First-principles data

Ca3IrCl3 (#221)
functional: r2SCAN+rVV10
calculated band gap: 1.79 eV